First-principles data

B20 CoGe (P213), +0.75% biaxial strain in the (111) plane
functional: GGA-PBEsol
energy difference ΔE with respect to the unstrained lattice: 1.308 meV atom⁻¹
direction-averaged in-plane stress σip (positive for tension): 2.510 GPa

KAgHgS₂ (C2/m), +3% isotropic strain within the (010) plane
functional: SevenNet-l3i5 (machine-learned potential)
energy difference ΔE with respect to the unstrained lattice: 4.984 meV atom⁻¹
direction-averaged in-plane stress σip (positive for tension): 0.862 GPa

Pb₇STe₆ (C2/m), under biaxial strain of +1% in the (001) plane, other dimensions fixed
functional: GFN1-xTB (tight binding)
energy difference ΔE with respect to the unstrained lattice: 4.409 meV atom⁻¹
direction-averaged in-plane stress σip (positive for tension): 2.401 GPa

In7P2As3Sb2 (R3m), +0.5% uniaxial strain along [0001]
functional: GGA-PBEsol
energy difference ΔE with respect to the unstrained lattice: 0.184 meV atom⁻¹
uniaxial normal stress (compression negative): 0.418 GPa